DFT results

Q: What does DFT-r2SCAN give for the (101̄1) surface of hexagonal WSi₂ (P6₂22, no. 180) (remark: may be polar)?
A: The surface energy σ is 2.02 J/m^2.

Q: What does r²SCAN+rVV10 give for the (100) surface of Bi1 Rh1 Te1 (P2₁3, no. 198)?
A: The surface energy σ is 0.98 J/m^2.

Q: What does r²SCAN+D4 give for the (010) surface of Ge5Te6 (C2/m)?
A: The surface energy σ is 0.27 J/m^2.

Task: estimate the DFT-r2SCAN result for the (0001) surface of V₂SnC MAX phase.
Answer: surface energy σ 1.51 J/m^2